Computed values

HSE06 predicts that AuGaSTe in I212121, orthorhombic has an electron effective mass m* of 0.07 m₀. MACE-MPA-0+D3(BJ) (machine-learned potential) predicts that the cadmium mercury sulfide CdHg2S3 in Cmc21, orthorhombic has an enthalpy of formation of -0.4 eV atom⁻¹. PBEsol predicts that NaGeNO in Pmmn (remark: without LO-TO splitting) has an ω_max(Γ) of 666 cm⁻¹. r²SCAN predicts that TaNiGa in F-43m (+2% biaxial strain in the (001) plane, other dimensions held) (remark: without LO-TO splitting) has an ω_max(Γ) of 256 cm⁻¹. PBEsol gives Mg3Zn3S4Te2 in P3m1, trigonal a lowest ω_opt(Γ) (< 0 if imaginary) of 22.01 cm⁻¹. rev-vdW-DF2 gives Al2SeS in Cm a calculated band gap of 1.5 eV. HSE06 predicts that Ca3NBi in P63/mmc has a theoretical density of 4.544 g/cc, an average nearest-neighbor distance of 2.574 angstrom, a cell parameter a of 6.946 angstrom, a c of 6.004 angstrom and a mean bond length between the Bi site and its 12 nearest neighbours of 3.602 angstrom. PET-OMAD-S (machine-learned potential) predicts that ZrWGe2Si2 in C2/m has an atomic volume of 16 Å^3/atom. PBEsol gives YPt2B2C in I4/mmm an atomic volume of 13 Å^3/atom. r²SCAN+D3(BJ) predicts that the beryllium zinc sulfide BeZn4S5 in I-4m2, tetragonal ((001) in-plane biaxial strain of +2.4%) has a mean electronic dielectric constant ε∞ of 5.335, a direction-averaged n(0) of 2.310 and a refractive index difference ne − no of -0.026. HSE12s predicts that Si2GeC in P-4m2, tetragonal has an electronic density of states near the Fermi level (within about 0.4 eV) of 0.106 states/eV per atom. TPSSh predicts that ordered Al0.5Ga1.5Te3 in P1, triclinic has a calculated band gap of 0.9 eV.